Calculated properties

## rubidium (space group I41/amd)
r²SCAN results
V_zz at the Rb nucleus: -0.31 ×10²¹ V/m²
asymmetry parameter of the electric field gradient at Rb: 0.00
Rb quadrupolar coupling constant C_Q (absolute value): 0.988 MHz
highest NQR transition frequency for Rb: 0.494 MHz

## KTlSiF6 (space group P312)
r²SCAN results
V_zz at the K nucleus: 3.48 ×10²¹ V/m²
asymmetry parameter of the electric field gradient at K: 0.00
K quadrupolar coupling constant C_Q (absolute value): 5.07 MHz
highest NQR transition frequency for K: 2.53 MHz
V_zz at the Tl nucleus: 0.78 ×10²¹ V/m²
asymmetry parameter of the electric field gradient at Tl: 0.00

## C10H24Cl2GeP2 (space group C2/c)
r²SCAN+rVV10 results
V_zz at the Cl nucleus: 9.58 ×10²¹ V/m²
asymmetry parameter of the electric field gradient at Cl: 0.05
Cl quadrupolar coupling constant C_Q (absolute value): 18.9 MHz
highest NQR transition frequency for Cl: 9.46 MHz

## Ba2V4Te3O18 (space group C2/c)
r²SCAN results
V_zz at the Ba nucleus: -4.00 ×10²¹ V/m²
asymmetry parameter of the electric field gradient at Ba: 0.82
Ba quadrupolar coupling constant C_Q (absolute value): 22.8 MHz
highest NQR transition frequency for Ba: 12.6 MHz